Calculations on an added Zr atom in a-W39Si23N38 (starting positions at the largest voids, after relaxation, mean over sites) with RPBE on r2SCAN geometries (remark: not checked against measurements; a learned potential made the glass; the glass settled further at some sites) yield an incorporation energy with respect to bulk Zr of -1.70 eV. Calculations on a substitutional Be impurity at the Ti site (Be_Ti) in intermetallic RuTi (space group Pm-3m) with r²SCAN (remark: not checked against measurements; may not be converged with the cell's size) yield a dissolution energy of Be with elemental bulk Be and Ti as reference states of 1.06 eV. With RPBE on r2SCAN geometries, we obtain for a substitutional Be impurity at the Si site (Be_Si) in tantalum silicide (TaSi2) (space group P6_222) (remark: not checked against measurements) a dissolution energy of Be with elemental bulk Be and Si as reference states of 0.37 eV. With r2SCAN+rVV10 on rescaled r2SCAN geometries, we obtain for interstitial P in TaC (space group Fm-3m) (most stable site, P takes a site of C and pushes that atom out, P next to 1 C, host C displaced off the lattice sites, P taken from PH3 with release of H2) (remark: not checked against measurements; the small cell strains the interstitial, raising its energy) a dissolution energy neglecting zero-point vibrations of 7.03 eV and a ZPE-corrected solution energy (ZPE from r2SCAN) of 6.88 eV.